{"compound": "V5Cr4Ru", "space_group": "P4/mmm", "system": "Mössbauer signal from 99Ru nuclei", "method": "r2SCAN", "isomer shift against Ru metal (Ru) [mm/s]": 0.13, "quadrupole coupling (Ru) [mm/s]": -0.14, "field gradient Vzz (Ru) [×10²¹ V/m²]": -1.83, "field gradient's asymmetry (Ru)": 0.00}
{"compound": "YZnInSe3", "space_group": "Cmcm", "method": "r2SCAN+rVV10", "electron density of states mass [m_e]": 2.0, "effective density of conduction states at 300 K [per cm³]": 7.3e+19, "distance to the next conduction band [eV]": 0.00, "hole mass [m_e]": 0.81, "hole density of states mass [m_e]": 1.3, "effective density of valence states at 300 K [per cm³]": 3.6e+19}
{"compound": "Mg7Pd2In2", "space_group": "Immm", "method": "r2SCAN", "colour CIELAB (L*)": 86, "colour CIELAB (a*)": -3, "colour CIELAB (b*)": -6, "colour CIELAB (C*)": 6}
{"compound": "C12H11CuIN3O", "space_group": "P-1", "method": "r2SCAN", "r2SCAN gap without the coupling [eV]": 1.73}
{"compound": "Mg2ZrRh4Sn", "space_group": "P4/mmm", "method": "r2SCAN", "mean Bader charge (Mg) [e]": 1.60, "mean Bader charge (Zr) [e]": 1.66, "mean Bader charge (Rh) [e]": -1.33, "mean Bader charge (Sn) [e]": 0.47}
{"compound": "Ca2LaCu2GaO7", "space_group": "P1", "method": "r2SCAN", "shear modulus [GPa]": 58.2, "Young's modulus [GPa]": 151, "Poisson ratio": 0.30, "density [g/cm³]": 5.31, "hydrostatic bulk modulus [GPa]": 122, "universal anisotropy index": 0.21}
{"compound": "AgHfGe2O7", "space_group": "C2", "method": "r2SCAN", "nearest neighbours (Ge–O) [Å]": 1.72, "nearest neighbours (Hf–O) [Å]": 1.99, "nearest neighbours (Ag–O) [Å]": 2.20}
{"compound": "LaNiGa", "space_group": "P21/c", "method": "r2SCAN", "states at the Fermi level [per eV per atom]": 0.46}